Pt2Ni2Cu3Ru [I4mm]; MACE-MPA-0 (machine-learned potential); shear modulus (Hill average) 75.48 GPa; Young's modulus (Hill average) 199.8 GPa; highest zone-centre vibration of the computed cell 229.3 cm⁻¹; energy of mixing from PtNiCu2 and PtNiRu2 in the P4mm structure 99.84 meV/atom; Poisson's ratio (Hill average) 0.324; longitudinal speed of sound in a polycrystal 4.758 km/s
spinel ZnGa2O4 [Fd-3m], Sc substituting for Ga, 1 in 8; r2SCAN meta-GGA; substitution energy -3.80 eV
AgAlTe2 [I-42d]; DFT (PBEsol); lattice constant a 6.281 Å; lattice constant c 12.11 Å; vs experiment: a = 6.309, c = 11.85 Å (chalcopyrite, 298 K)
Ta2O5 [Cmmm], Pd substituting for Ta, 1 in 8; PBEsol+DMFT; largest lasting moment of a d shell in the paramagnet 0.119 μB; largest instantaneous moment of a d shell 1.154 μB
MgCd2S2Se [Imm2, orthorhombic]; PBEsol+D3; calculated band gap 1.28 eV
TiAlV2C4(010) surface [C2/m, monoclinic], 7.4 Å thick film; r²SCAN-L (remark: doubtful: it includes the strain energy of another functional's geometry); surface energy 3.06 J/m2
Ba2SiTe4 [P2_1/m, monoclinic], Sr(Ba) defect (site 2 of 2), 1 in every 8 substituted; DD-RSH-CAM+SOC; calculated widest gap near the Fermi level 1.889 eV; calculated gap between filled and empty levels 1.889 eV
Ta7NbAu4 [I4mm]; DFT (PBEsol); density of states within about 0.4 eV of the Fermi level 0.705 states/eV per atom; energy of mixing from Nb2Au and Ta2Au in the P4/nmm structure -0.631 meV/atom
TiPdSi(10-10) surface [P-62m, hexagonal], 3.7 Å thick film; HSE06 hybrid DFT; density of states within about 0.2 eV of the Fermi level 0.396 states/eV per atom
Sc2TiZn3(110) surface [P4/mmm, tetragonal], 4.6 Å thick film; HSEsol; work function 4.02 eV
WMo8Pt3 [P2/m, monoclinic], neutral V(Pt) defect (next to 12 Mo), 24-atom supercell, elemental reference states; optB88-vdW (remark: doubtful: it includes the strain energy of another functional's geometry); formation energy 3.74 eV
D022-TiNi3(100) surface, 5.3 Å thick film; MACE-MPA-0 (machine-learned potential); surface energy 2.25 J/m2
NiNb2S6 [C2/m, monoclinic]; r²SCAN+rVV10; density of states within about 0.2 eV of the Fermi level 0.157 states/eV per atom
Pb2SnSSe2 [P-3m1, trigonal], Ag(Sn) defect, 1 in every 4 substituted; HSE06 hybrid DFT; calculated gap between filled and empty levels 0.000 eV
Zr2IClBr4 [Amm2, orthorhombic]; vdW-DF2 (remark: doubtful: the cells may differ in a second way, such as a distortion that only some of them made, so their differences needn't come from the stated change); energy of mixing from ZrIBr2 and ZrClBr2 in the Cmcm structure 2.317 meV/atom
BaRhCu2(11-20) surface [R3m, rhombohedral], 4.3 Å thick film; DFT-LDA (remark: doubtful: it includes the strain energy of another functional's geometry); surface energy 1.38 J/m2